Simulation summary

- LuPoBr (Pmmn): r2SCAN+rVV10 volume 34.3 Å³/atom
- Sr₂Ru₂Rh₃B₄ (#69): DFT (r2SCAN) volume 14.4 Å³/atom
- RbSrPSe₄ (#11): r2SCAN+rVV10 volume 30.2 Å³/atom
- AgIBr (P-1): r2SCAN+rVV10 volume 30.3 Å³/atom